First-principles data

When Pb substituting for Bi in Sr3Pd4Bi2Sb2 [P-3m1] (1 in 8) is calculated with HSEsol, the density of states within about 0.4 eV of the Fermi level is 0.255 states/eV per atom.
We ran TM on Au substituting for Ir (site 3 of 3) in Ca2Ir5B4 [Fmmm] (1 in 15) and found that its density of states within about 0.4 eV of the Fermi level is 0.185 states/eV per atom.
When a molybdenum substitutional on tungsten (Mo_W) (site 2 of 2) in Ta2W3C5 [Cm] (sublattice concentration 1/9) is calculated with r2SCAN, the density of states within about 0.4 eV of the Fermi level is 0.482 states/eV per atom.
We ran HSE06 on Al substituting for Zn (7-fold site) in La2Zn6Ge3 [P-62m] (1 in 18) and found that its density of states within about 0.4 eV of the Fermi level is 0.164 states/eV per atom.
We ran r2SCAN+SOC on Au substituting for Pd (4-fold site) in Y2Pd3RhGe4 [C222] (1 in 9) and found that its density of states within about 0.4 eV of the Fermi level is 0.485 states/eV per atom.
We ran HSE06 on Ga substituting for B in Rh6BSn4 [P63/mmc] (1 in 4) and found that its density of states within about 0.4 eV of the Fermi level is 0.199 states/eV per atom.
We ran PBEsol on Pd3NiGe8 [C2] and found that its density of states within about 0.4 eV of the Fermi level is 0.356 states/eV per atom.
When a ruthenium substitutional on cobalt (Ru_Co) (site 3 of 4) in Ir3Co4 [R3m] (with 6.25% ruthenium) is calculated with PBEsol, the density of states within about 0.4 eV of the Fermi level is 1.226 states/eV per atom, the spin polarisation near the Fermi level is -22.66 %, the net spin moment of the cell is 24.32 μB and the largest spin moment on one atom is 1.820 μB.